| Compound | Symmetry | Case | Theory | Remark | Result |
|---|---|---|---|---|---|
| the gas-phase reaction Hf(CH3)2Cp2 + cyclo[OSiH2OSiH2OSiH2OSiH2] → Hf(OSiH2OSiH2OSiH2OSiH2(cyclo[CHCHCHCHCH]))(CH3)2Cp | - | second reactant: a molecular model of a siloxane ring of four Si; surface modeled: silica | PBE0-D3(BJ)//ωB97X-D3(BJ) | not checked against measurements; another of the model's groups binds in the highest saddle, which may lie too low | activation enthalpy at 298 K (from separated reactants, singlet path) 145.0 kJ/mol |
| α-quartz SiO₂ | No. 154 | Os dopant on a Si site, -1 charge state, S = 3/2, symmetry close to C2 | PBEsol on HSE06 geometries | - | net spin on all the O atoms 0.84 electrons; net spin on all the Os atoms 2.12 electrons; net spin on all the Si atoms 0.04 electrons |
| an extra Rh atom in amorphous GeSe2 | - | Fermi level at mid-gap | HSE06 on r2SCAN geometries | not checked against measurements; a learned potential made the glass; the guest binds to a flaw of the glass in some cells | most stable charge state 1 e |
| interstitial H in non-crystalline SnO₂ | - | S5 (156-atom structural model) | DFT-r2SCAN | a learned potential made the glass; not checked against measurements; the RPA puts such levels lower in energy | transition level below conduction band (+1/-1, between each charge's most stable site, counting only the hydride at -1) -1.42 eV |
| Cu | Fm-3m | adsorbed atomic Br on the (111) surface, unreconstructed, with the A step (close-packed, with a square microfacet), on the vicinal (557) surface with terraces 12.4 Å wide, one Br per 7.6 Å of step | DFT-PBEsol | the same calculation in r2SCAN+rVV10 missed its lab check | binding energy to the step (from its best terrace site to its best step site, positive if it gathers at steps) 0.27 eV; change in the step energy per length (on moving the Br from the terrace to the step) -35 meV/Å; log10 of the ratio of its best step site's occupancy to its best terrace site's (dilute Boltzmann estimate at 25 °C) 4.5; log10 of the ratio of its best step site's occupancy to its best terrace site's (dilute Boltzmann estimate at 200 °C) 2.8; log10 of the ratio of its best step site's occupancy to its best terrace site's (dilute Boltzmann estimate at 400 °C) 2.0 |
| monoclinic HfO2 | P21/c | S on O's site next to interstitial Cu, charge +2, spin 1/2, on the O site with 3 Hf at a mean 2.08 Å, about C1 symmetry, nucleus: O with 1 Cu at 1.95 Å and 3 Hf at 2.14 to 2.18 Å, 1.95 Å from the atom with the most spin | DFT-HSE06 | - | principal ¹⁷O hyperfine value (smallest in size) -15.0 MHz; principal ¹⁷O hyperfine value (middle in size) -15.0 MHz; principal ¹⁷O hyperfine value (largest in size) -61.7 MHz; core-polarization part of the isotropic ¹⁷O hyperfine coupling 12.5 MHz |
| clean Ag(100) surface after uptake of 0.8 O atoms/nm² | - | reaction O(g) → O(surface), simulation cell with a 1.33 nm² cross-section parallel to the surface | r2SCAN+rVV10 | this method missed its lab check | mean reaction energy (from zero up to this coverage) -3.85 eV |
| A-type La₂O₃ | - | Ti dopant on a La site, spin-polarized, total moment 1 μB at charge state +2 and 0 μB at charge state +1 | DFT-r2SCAN | one charge would lose its carrier to a band; the host also self-traps holes; from an extrapolated curve; such barriers missed their lab check, and real ones can be far lower | classical capture barrier from the configuration-coordinate curves (hole capture at charge +1) 0.22 eV; Marcus capture barrier (hole capture at charge +1) 0.23 eV |
| amorphous In-Ga-Zn-O (In:Ga:Zn = 2:3:1) | - | O atom (bonded to 2 In and 1 Ga; 3.26 Å from the defect) at an O vacancy with one H 5.5 Å away (charge +1; as H on metal; the missing O was bonded to 1 In and 2 Ga; the metals nearest to the vacant site are Ga at 1.8 Å, Ga at 2.1 Å, In at 2.3 Å, Ga at 2.8 Å and Ga at 3.3 Å) | DFT-r2SCAN | not checked against measurements; a learned potential made the glass; without the cell's charged background, about 0.2 eV higher per unit of positive charge; with the core hole its sign may differ | initial-state O 1s binding-energy shift (relative to its element's mean in the defect-free film) 0.10 eV; initial-state O 1s binding-energy shift (relative to the same atom without the defect) 0.49 eV |
| Si(110) surface with all other sites capped by H | - | band of the Ge-Si stretch of SiH3 bonded to Ge (one mode per cell) at the reacting site after the step Si2H6(g) → SiH3* + SiH3* (at two bonded surface atoms (bare Si and bare Ge)), cell covering 1.3 square nanometres | rev-vdW-DF2 | the product may have lower forms; less sure, as it couples to atoms that were held | harmonic wavenumber 324 cm-1 |
| monoclinic ZrO₂ | No. 14 | vacancy–Mg defect pair (V_{O}–Mg_{Zr}), charge +1, spin 1/2, on the O site with 3 Zr at a mean 2.09 Å, about C1 symmetry, nucleus: O with 1 Mg at 2.19 Å and 2 Zr at 2.21 to 2.31 Å, with the most spin | DD-PBE0 on HSE06 geometries | this charge is never the stable one | isotropic ¹⁷O hyperfine coupling a -40.6 MHz; axial ¹⁷O hyperfine coupling b (A∥ = a + 2b) -122 MHz; quadrupole coupling eQVzz/h of ¹⁷O -14.0 MHz; net spin on the atom (in its Voronoi cell) 0.820 electrons |
| rutile (TiO₂) | - | vacancy–Mg defect pair (V_{O}–Mg_{Ti}), charge +1, spin 1/2, about C1 symmetry, nucleus: O with 3 Ti at 1.92 to 2.10 Å, 2.59 Å from the atom with the most spin | PBEsol on HSE06 geometries | this charge is never the stable one; the sign means little, as η is near 1 | quadrupole coupling eQVzz/h of ¹⁷O -1.28 MHz |
| tungstenite (WS₂) | No. 194 | S monovacancy, spin-polarized, total moment 0 μB at charge state 0 and 1 μB at charge state -1 | DD-r2SCAN | from an extrapolated curve; such barriers missed their lab check, and real ones can be far lower | classical capture barrier from the configuration-coordinate curves (electron capture at charge 0) 0.31 eV |
| the reaction H2O2* → OOH* + H* on Mo(110) precovered with 2.7 CH2CHCH2 per nm² | - | 1.12 nm² cell | RPBE//rev-vdW-DF2 | only an estimate, as no saddle converged; a reactant or product has no intact minimum; the clean surface's value is doubtful | energy of the transition state less that on the clean surface, both relative to the gas 0.51 eV |
| 4-atom magnesium cluster on oxygen-covered Ru(0001) (1/4 monolayer, hcp hollows, 2×2) | - | lowest-energy structure found, unreacted with the surface | r2SCAN+rVV10 | this method missed its lab check; a larger cell may hold a lower, longer shape; rests on an intact structure that is metastable against reacting with the surface; the slab's magnetism may be an artefact | binding energy per atom against isolated adatoms (positive if bound) -0.02 eV; energy to detach one atom as an isolated adatom -0.03 eV; energy per atom relative to the bulk metal -0.68 eV; binding energy per atom against free atoms (positive if bound) 2.50 eV; energy to split into adsorbed clusters of 2 and 2 atoms -0.30 eV |
| interstitial H near the a-HfO₂/a-Al₂O₃ interface | - | 1.0 Å from interface 1 in a-Al₂O₃, bonded to 1 O for q = +1 and to 1 Al + 1 Hf for q = -1 | DFT-HSE06 | one site in one model; a metastable level; the H stays a proton, with its electrons on the stack's own atoms; this method missed its lab check | transition level above valence band of amorphous Al2O3 (0/-1) 2.60 eV; transition level below conduction band of amorphous Al2O3 (0/-1) 2.84 eV |
| indium gallium oxide (amorphous, 3 In per 1 Ga) | - | mean spectrum of 8 random O atoms, no defects, quench #8, broadening = 1 eV, energy calibrated to expt. ZnO peak | r2SCAN with a full core hole | such values missed their lab check; a learned potential made the glass | onset of the O K-edge absorption (where the cross-section reaches 0.25 Mb) 531.67 eV; centroid of the O K-edge absorption (over 528 to 548 eV) 538.46 eV; peak energy of the O K-edge absorption (1st of 2 peaks) 533.8 eV; peak energy of the O K-edge absorption (2nd of 2 peaks) 539.1 eV |
| fivefold-coordinated site on CrF₃(01-12) | - | reaction Cr(CH3)3* → Cr vacancy + Cr(CH3)3(g) at a top Cr atom (originally bonded to 5 F), simulation cell with a 1.27 nm² cross-section parallel to the surface | r2SCAN+rVV10 | not checked against measurements; a state may be metastable; includes a rearrangement of the surface | desorption energy of the etch product 3.38 eV |
| fivefold-coordinated site on GaF₃(01-12) | - | ligand transfer F* + SOCl2 → Cl* + SOFCl, which hands Cl to a top Ga atom (originally bonded to 5 F), simulation cell with a 2.01 nm² cross-section parallel to the surface | RPBE//r2SCAN+rVV10 | not checked against measurements; the ligand ends on another atom | reaction energy (from the most strongly bound state found to the separated products) 0.14 eV |
| amorphous form of Ga₂O₃ | - | Ga atom (bonded to 4 O at 1.79 to 1.93 Å) (the lower in coupling of 2 such), quenched sample no. 6, free of defects | DFT-r2SCAN | such values missed their lab check; a learned potential made the glass | quadrupole coupling C_Q of ⁷¹Ga -30.1 MHz; field-gradient asymmetry η 0.41 |
| polar orthorhombic (Pca21) Hf0.25Zr0.75O2 with Si on 3.12% of the cation sites | - | stress-free, one quasi-random Zr24Hf7SiO64 cell | DFT-HSE06 | not checked against measurements | mean optical permittivity 4.58 |
| an O vacancy with added H and OH near the interface of SiO2 on Si(001) (model 3) | - | 1.8 Å into the amorphous SiO2 from interface 1 | DFT-HSE06 | one site in one model; its depth differs with its charge | net spin moment (charge state 0) 0.00 μB |
| the product complex of the gas-phase ligand exchange Hf(CH3O)4 + GeH4 → HfH(CH3O)3 + GeH3OCH3 | - | singlet | r2SCAN-D4//ωB97X-D3(BJ) | not checked against measurements | enthalpy at 298 K relative to the separated reactants 82.6 kJ/mol |
| amorphous In-Ga-Zn oxide (In:Ga:Zn = 1:1:4) | - | O atom (bonded to 1 In and 3 Zn at 1.95 to 2.48 Å), defect-free, quenched sample 6 | HSE06 on r2SCAN geometries | such values missed their lab check; a learned potential made the glass | quadrupole coupling C_Q of ¹⁷O -1.77 MHz |
| outward diffusion of F at the Mo/Si-terminated tetragonal MoSi2(110) surface | - | 1.9 F atoms/nm², from its most stable site 2.15 to 4.3 Å deep to that on the surface | BEEF-vdW on rescaled rev-vdW-DF2 geometries | not checked against measurements; metastable, as a structure with a displaced host atom lies over 1 eV lower; the saddle leads to a state with a displaced host atom; not the effective barrier, as the route passes a lower minimum that would trap the atom | energy of the saddle point relative to the starting site (without zero-point energy) 0.01 eV |
| wurtzite GaN | No. 186 | Li–F defect pair (Li_{Ga}–F_{N}), charge 0, Cs symmetry, local vibrational mode: the highest of 6, mostly of atoms other than the defect's Li and F | HSE06 at r2SCAN's lattice | may lie within the host's longitudinal optical band | harmonic wavenumber (72-site cell, one k-point) 771 cm-1 |
| amorphous Al2O3 on bixbyite In2O3(001) | - | Al atom (bonded to 4 O at 1.75 to 1.84 Å; 1.9 Å from the defect's centre; 0.9 Å into the amorphous Al2O3 from the interface) at an O vacancy (charge 0; 0.1 Å into the amorphous Al2O3 from the interface) in a stack | DFT-HSE06 | one small model of the interface; includes a wider rearrangement of the stack | intrinsic-atomic-orbital (IAO) charge of Al (ground state) 1.33 e |
| diffusion of the pair of substitutional Zr and a vacancy on Al sites in bulk L12 Al3Sc | - | - | RPBE | not checked against measurements | migration barrier 1.02 eV |
| Ni₂Si | No. 62 | Y diffusion via vacancies, substitutional on the Ni site, paired with a Ni vacancy, b < a < c setting | PBEsol on r2SCAN geometries | the same calculation in r2SCAN missed its lab check; an upper bound | activation energy of diffusion at a fixed vacancy concentration 1.06 eV |
| AlN(0001), with NH2 on three in four of the top Al atoms and NH3 on the rest, then modified (NH2 replaced by F: 1.0 per nm²) | - | recoil ejection of AlF from the surface, kick along the outward normal to the group AlF as a whole, which has 3 Al-N bonds to the surface and whose Al lies 2.52 Å below the highest atom, 1.00 nm² cell at 0 K | HSE06 on r2SCAN geometries | not checked against measurements | frozen-atom removal energy (to take neutral AlF far away with every atom frozen) 9.79 eV |
| Ti5Si3 | P63/mcm | Ge migration by the vacancy mechanism, starting from Ge on Ti's site and a vacancy of Ti, whose lowest pair has Ge moved to Si's site | DFT-r2SCAN | - | magnetic moment of Ge (in the lowest state) 0 μB; relaxation volume (in the lowest state) -8.8 Å³; shortest Ge-Si distance (in the lowest state) 2.58 Å; shortest Ge-Ti distance (in the lowest state) 2.59 Å |
| isolated P adatom on Pt(100) | - | - | DFT-PBEsol | the same calculation in r2SCAN+rVV10 missed its lab check on barriers | hopping diffusion barrier in the easiest direction 1.418 eV |